Sc(NO3)2(OH)·3H2O (space group P-1); r2SCAN+rVV10; formation energy -1.2 eV/atom
RbZn2F6 (space group P-31m); DFT-r2SCAN; formation energy -2.4 eV/atom
Tl2SmTbS4 (space group P2/m); r2SCAN+rVV10; formation energy -1.7 eV/atom
RbAm(NH2)3 (space group C2/c); DFT-r2SCAN; formation energy -0.5 eV/atom